Task: estimate the DFT (PBE) result for NbN [R-3m, no. 166].
Answer: net magnetic moment μ 0.0 Bohr magnetons per atom